formula, space group, case, method, remark, result
zinc blende indium phosphide, -, "O dopant on a P site complexed with an O dopant on a P site, charge +2, C2v symmetry, local vibrational mode: the highest of 6, shared by the defect's O and O", r²SCAN, the structure may be metastable in r2SCAN, change in harmonic vibrational wavenumber when oxygen-18 replaces both oxygen-16 atoms of the defect -22.1 1/cm
4H-silicon carbide, P6_3mc, "Sc dopant on a Si site complexed with interstitial C, 4H polytype, charge 0, Cs symmetry, local vibrational mode: the only one, mainly a stretch of C-C", r²SCAN, -, ¹²C→¹³C isotope shift of the harmonic frequency for the defect's C atom -34.7 1/cm; harmonic frequency shift on substituting ¹³C for ¹²C at a neighbouring site 1.30 Å from the defect C atom -29.5 1/cm
α-gallium nitride, -, "Li dopant on a Ga site complexed with a Sc dopant on a Ga site, charge -2, Cs symmetry, local vibrational mode: the 8th highest of 9, in a phonon gap", r²SCAN, "its lab check passed, but had no case like this", Δω_harm (⁷Li → ⁶Li at the defect) 8.0 1/cm